Calculated properties

We ran r2SCAN+rVV10 on the band of the antisymmetric C-H stretch of CH3 bonded to Si (6 modes per cell) at the reacting site after the step N-H* + SiMe3(NMe2) → N-SiMe3* + HNMe2 on AlN(10-10), with one NH2 on each top Al and one H on each top N (0.9 nm² cell) (remark: the product may have lower forms) and found that its harmonic wavenumber of the band's lowest mode is 3071 cm-1, its harmonic wavenumber of the band's highest mode is 3118 cm-1, its harmonic wavenumber (as seen by a field normal to the surface) is 3093 cm-1 and its harmonic wavenumber (as seen by a field parallel to the surface) is 3086 cm-1.
We ran optB88-vdW//rev-vdW-DF2 on the reaction CH2CCH* → CH2CC* + H* on Ir(211) (remark: not checked against measurements) and found that its reaction energy (each species adsorbed separately) is -0.35 eV.